DFT results

Crystal, Space group, Case, Theory, Result, expt.
TiCuAl2, R3m, -, PET-OMAD-S (machine-learned potential), softest optical mode frequency at q = 0 (negative if unstable) 96.95 cm^-1, -
Ga3NP2, I-4m2, -, DFT (PBEsol), softest optical mode frequency at q = 0 (negative if unstable) 88.97 cm^-1; orientation-averaged phonon thermal conductivity at 300 K 31.19 W m⁻¹ K⁻¹; κL perpendicular to c at 300 K 33.76 W m⁻¹ K⁻¹; orientation-averaged phonon thermal conductivity at 300 K for isotopically pure material 32.21 W m⁻¹ K⁻¹, -
AlB2-type TiB2, P6/mmm, "+2% equibiaxial strain in (0001), other strain components zero", DFT (PBEsol), "softest optical mode frequency at q = 0 (negative if unstable) 500.7 cm^-1; basal-plane ρe-ph at 300 K 7.223 μΩ-cm; ρc (phonon-limited, 300 K) 8.428 μΩ-cm; electron-phonon coupling constant λ 0.102; mean free path le of conduction electrons at 300 K 39.34 nm", "unstrained TiB2 (P6/mmm): resistivity 7 μΩ cm, resistivity 6.5 μΩ cm (single crystal, along c, 293 K)"
TiSiO4, F-43m, -, DFT (PBEsol), softest optical mode frequency at q = 0 (negative if unstable) 17.80 cm^-1; mean high-frequency relative permittivity 2.597; zero-frequency electronic refractive index (directional average) 1.612; refractive index difference ne − no 0.000, -